Calculated properties

* tetragonal SrLa₂CuO₅ (P4/mbm): r2SCAN formation energy -2.85 eV per atom
* Al2W3N6 (Cm): a learned potential, Reuss's bound at 300 K, on a structure that the potential relaxed and DFT didn't Reuss bulk modulus at 300 K by a learned potential 294.2 GPa
* hexagonal TlVF₃ (P6₃/mmc): r2SCAN volume 16.2 Å³ per atom
* tetragonal BeB₂CN₄ (I4̄2m): HSE06 theoretical band gap 5.58 eV
* rhombohedral Y₂Fe₂C (R3̄m): r2SCAN density 5.68 g/cm³, energy above competing phases 330 meV/atom, cohesive energy 4.96 eV/atom, states at Fermi level 0.26 per eV per atom
* VS (P63/mmc): G₀W₀@HSE06 least direct gap within one spin by G0W0 from HSE06 2.59 eV, splitting of the conduction edge between the spins by G0W0 from HSE06 0.00 eV, band gap by G0W0 from HSE06 2.56 eV, splitting of the valence edge between the spins by G0W0 from HSE06 0.00 eV
* hexagonal Ti₂Mn₃Fe (P6₃/mmc), double counting: fixed, bands: pbesol, kelvin: 600: PBEsol+DMFT at 600 K with a fixed double counting magnetic ions' share of the states at the poorer edge of the gap by DMFT, taken as 0 if there is no gap or a wide band sets it 0.00 %
* orthorhombic Hf₂SiN₄ (Pnma): r2SCAN volume 11.9 Å³ per atom
* triclinic Cu₃NiO₅ (P1̄): r2SCAN+U net magnetic moment 0.11 μB per atom
* monoclinic Mg₂Fe₂SnRu₂O₁₂ (C2/m): r2SCAN bulk modulus 132 GPa
* tetragonal AlGeBi (I4₁md): r2SCAN+rVV10 density 5.91 g/cm³, energy above competing phases 99 meV/atom, cohesive energy 3.35 eV/atom, states at Fermi level 0.04 per eV per atom
* orthorhombic LuIrB₄ (Pbam): r2SCAN bulk modulus 243 GPa
* monoclinic CuTiO₃ (Cc): r2SCAN+U theoretical band gap 1.77 eV
* (110) orthorhombic Mn₂C surface (Pnnm): PBEsol work function 4.14 eV
* cubic YInN₂ (Fd3̄m): r2SCAN net magnetic moment 0.00 μB per atom
* monoclinic Ca₅CAs₂ (P2₁/c): r2SCAN+rVV10 density 2.98 g/cm³, energy above competing phases 40 meV/atom, cohesive energy 4.02 eV/atom